Simulation summary

Within r2SCAN+rVV10 with HSE06 band edges, the triclinic HfZrO4 (001) [baddeleyite (001)]/Bi2TeO6 (010) interface is found to have a valence band lineup (HfZrO4 measured from Bi2TeO6) of -0.43 eV and a conduction band lineup (HfZrO4 measured from Bi2TeO6) of 1.97 eV.
the BaSnF6 (10-10)/Si (100) interface was studied in r2SCAN+rVV10 with HSE06 band edges, where its valence band lineup (BaSnF6 measured from Si) equals -6.61 eV and its conduction band lineup (BaSnF6 measured from Si) equals 0.03 eV.
P63/mmc SrIn2P2(10-10) on Fm-3m GeTe(110) was studied in r2SCAN+rVV10 with HSE06 band edges, where its valence band lineup (SrIn2P2 measured from GeTe) equals 0.66 eV and its conduction band lineup (SrIn2P2 measured from GeTe) equals 1.38 eV.
the YScO3 (100)/GdScO3 (100) interface was studied in r2SCAN+rVV10 with HSE06 band edges (remark: 4f levels left out), where its valence band lineup (YScO3 measured from GdScO3) equals -0.04 eV and its conduction band lineup (YScO3 measured from GdScO3) equals -0.02 eV.
P63/mmc ScAl3C3(10-10) on Pmc21 InGaN2(010) [wurtzite (10-10)] was studied in r2SCAN+rVV10 with HSE06 band edges, where its valence band lineup (ScAl3C3 measured from InGaN2) equals 1.54 eV and its conduction band lineup (ScAl3C3 measured from InGaN2) equals 0.68 eV.
the AlAs (110)/AlGaAs2 (100) [zincblende (110)] interface, fit 3 was studied in r2SCAN+rVV10 with HSE06 band edges (remark: this method missed its lab check), where its valence band lineup (AlAs measured from AlGaAs2) equals -0.30 eV and its conduction band lineup (AlAs measured from AlGaAs2) equals -0.07 eV.
the Si2N2O (110)/Bi2MoO6 (120) interface was studied in r2SCAN+rVV10 with HSE06 band edges, where its valence band lineup (Si2N2O measured from Bi2MoO6) equals 0.38 eV and its conduction band lineup (Si2N2O measured from Bi2MoO6) equals 3.99 eV.
Within r2SCAN+rVV10 with HSE06 band edges, P-3m1 La2O2S(01-11) on Pnma YCuS2(100) is found to have a valence band lineup (La2O2S measured from YCuS2) of -1.25 eV and a conduction band lineup (La2O2S measured from YCuS2) of 0.18 eV.
the Sr4As2O (110)/Mg3Sb2 (10-11) interface was studied in r2SCAN+rVV10 with HSE06 band edges, where its valence band lineup (Sr4As2O measured from Mg3Sb2) equals -0.86 eV and its conduction band lineup (Sr4As2O measured from Mg3Sb2) equals 0.37 eV.
the BeS (100)/HgCdTe2 (100) [zincblende (110)] interface was studied in r2SCAN+rVV10 with HSE06 band edges, where its valence band lineup (BeS measured from HgCdTe2) equals -1.08 eV and its conduction band lineup (BeS measured from HgCdTe2) equals 2.56 eV.
the Bi4Ge3O12 (100)/GeAsSe (001) interface was studied in r2SCAN+rVV10 with HSE06 band edges, where its valence band lineup (Bi4Ge3O12 measured from GeAsSe) equals -1.58 eV.
Within r2SCAN+rVV10 with HSE06 band edges, the CaGeN2 (001)/MgAl2O4 (100) interface is found to have a valence band lineup (CaGeN2 measured from MgAl2O4) of 2.06 eV and a conduction band lineup (CaGeN2 measured from MgAl2O4) of -1.20 eV.
the CuAlS2 (110)/Si (110) interface, fit 2 was studied in r2SCAN+rVV10 with HSE06 band edges (remark: not checked against measurements), where its valence band lineup (CuAlS2 measured from Si) equals -1.24 eV and its conduction band lineup (CuAlS2 measured from Si) equals 0.78 eV.
Within r2SCAN+rVV10 with HSE06 band edges, the Al6Ge5 (10-11)/RuP2 (010) interface is found to have a valence band lineup (Al6Ge5 measured from RuP2) of 0.85 eV and a conduction band lineup (Al6Ge5 measured from RuP2) of 0.61 eV.
Within r2SCAN+rVV10 with HSE06 band edges, the MgGeP2 (001)/AlInAs2 (001) [zincblende (100)] interface (remark: not checked against measurements) is found to have a valence band lineup (MgGeP2 measured from AlInAs2) of -0.53 eV and a conduction band lineup (MgGeP2 measured from AlInAs2) of 0.16 eV.
P41212 SiO2(100) on P4/nmm AgLaOS(102) was studied in r2SCAN+rVV10 with HSE06 band edges, where its valence band lineup (SiO2 measured from AgLaOS) equals -2.89 eV and its conduction band lineup (SiO2 measured from AgLaOS) equals 2.27 eV.
Within r2SCAN+rVV10 with HSE06 band edges, the AlAs (110)/Nd2S3 (101) interface (remark: 4f levels left out) is found to have a valence band lineup (AlAs measured from Nd2S3) of 0.17 eV and a conduction band lineup (AlAs measured from Nd2S3) of 0.72 eV.
F-43m AlP(110) on I-42d AgGaS2(110), fit 2 was studied in r2SCAN+rVV10 with HSE06 band edges (remark: this method missed its lab check), where its valence band lineup (AlP measured from AgGaS2) equals 0.12 eV and its conduction band lineup (AlP measured from AgGaS2) equals 0.12 eV.
the InGaSb2 (112) [zincblende (110)]/AgGaTe2 (110) interface, fit 2 was studied in DFT-HSE06 (remark: not checked against measurements), where its valence band lineup (InGaSb2 measured from AgGaTe2) equals 0.60 eV and its conduction band lineup (InGaSb2 measured from AgGaTe2) equals -0.36 eV.
the CdTe (110)/YF3 (111) interface was studied in r2SCAN+rVV10 with HSE06 band edges, where its valence band lineup (CdTe measured from YF3) equals 4.95 eV and its conduction band lineup (CdTe measured from YF3) equals -4.08 eV.
Within r2SCAN+rVV10 with HSE06 band edges, the ScPtSb (110)/In4Te3 (010) interface is found to have a valence band lineup (ScPtSb measured from In4Te3) of 0.74 eV and a conduction band lineup (ScPtSb measured from In4Te3) of 1.05 eV.
Within r2SCAN+rVV10 with HSE06 band edges, the ZnCl2 (010)/PbS (110) interface is found to have a valence band lineup (ZnCl2 measured from PbS) of -2.59 eV.
Within r2SCAN+rVV10 with HSE06 band edges, the BP (110)/BaSrTi2O6 (100) [perovskite (110)] interface is found to have a valence band lineup (BP measured from BaSrTi2O6) of 2.75 eV and a conduction band lineup (BP measured from BaSrTi2O6) of 1.40 eV.
Within r2SCAN+rVV10 with HSE06 band edges, the InGaN2 (100) [wurtzite (11-20)]/AlInAs2 (112) [zincblende (110)] interface is found to have a valence band lineup (InGaN2 measured from AlInAs2) of -0.67 eV and a conduction band lineup (InGaN2 measured from AlInAs2) of -0.48 eV.
the trigonal La2O3 (0001)/TlBr (110) interface was studied in r2SCAN+rVV10 with HSE06 band edges, where its valence band lineup (La2O3 measured from TlBr) equals -0.77 eV and its conduction band lineup (La2O3 measured from TlBr) equals 2.66 eV.
Within r2SCAN+rVV10 with HSE06 band edges, the HfS2 (0001)/In2Si2O7 (010) interface is found to have a valence band lineup (HfS2 measured from In2Si2O7) of 0.28 eV and a conduction band lineup (HfS2 measured from In2Si2O7) of -2.65 eV.
Within r2SCAN+rVV10, the GaAs (110)/CuGaSe2 (110) interface is found to have a valence band lineup (GaAs measured from CuGaSe2) of -0.06 eV.
the CdSnP2 (100)/InGaP2 (001) [zincblende (100)] interface, fit 4 was studied in DFT-HSE06 (remark: not checked against measurements), where its valence band lineup (CdSnP2 measured from InGaP2) equals 0.01 eV and its conduction band lineup (CdSnP2 measured from InGaP2) equals -0.58 eV.
the Cu2ZnSiS4 (010)/rhombohedral InSe (0001) interface was studied in r2SCAN+rVV10 with HSE06 band edges, where its valence band lineup (Cu2ZnSiS4 measured from InSe) equals -0.11 eV and its conduction band lineup (Cu2ZnSiS4 measured from InSe) equals 1.47 eV.
the MgSe (100)/ZnO (11-20) interface was studied in r2SCAN+rVV10 with HSE06 band edges, where its valence band lineup (MgSe measured from ZnO) equals 1.28 eV and its conduction band lineup (MgSe measured from ZnO) equals 1.29 eV.
the Mg4Ta2O9 (0001)/tetragonal GeO2 (101) interface was studied in r2SCAN+rVV10 with HSE06 band edges, where its valence band lineup (Mg4Ta2O9 measured from GeO2) equals 2.10 eV and its conduction band lineup (Mg4Ta2O9 measured from GeO2) equals 4.23 eV.
the Si3Ge (112) [diamond structure (110)]/trigonal GeO2 (10-10) interface was studied in r2SCAN+rVV10 with HSE06 band edges, where its valence band lineup (Si3Ge measured from GeO2) equals 3.86 eV and its conduction band lineup (Si3Ge measured from GeO2) equals -0.75 eV.